Calculated properties

| crystal | space group | case | method | result |
|---|---|---|---|---|
| polar orthorhombic ZrO2 | - | zirconium-site gadolinium | r²SCAN | number of unpaired electrons outside 4f shells in charge state +1 0.0; number of unpaired electrons outside 4f shells in charge state 0 1; number of unpaired electrons outside 4f shells in charge state -1 0.0 |
| ZrSiO4 | I41/amd | Gd on Si's site | r²SCAN | number of unpaired electrons outside 4f shells in charge state +3 0.0; number of unpaired electrons outside 4f shells in charge state +2 1; number of unpaired electrons outside 4f shells in charge state 0 1; number of unpaired electrons outside 4f shells in charge state -1 0.0 |
| Dy2O3 | Ia-3 | Mg on Dy's site, on the 8a site with 6 O neighbours at a mean 2.28 Å | r²SCAN | number of unpaired electrons outside 4f shells in charge state +1 0.0; number of unpaired electrons outside 4f shells in charge state 0 1; number of unpaired electrons outside 4f shells in charge state -1 0.0 |
| zinc blende GeSi | F-43m | silicon-site gadolinium | r²SCAN | number of unpaired electrons outside 4f shells in charge state +1 0.0; number of unpaired electrons outside 4f shells in charge state 0 1; number of unpaired electrons outside 4f shells in charge state -1 0.0 |